Calculated properties

Crystal	Symmetry	Method	Average electron effective mass [mₑ]
Bi$_{6}$FeP$_{2}$O$_{14}$F$_{2}$	C2/c	r²SCAN+U	0.57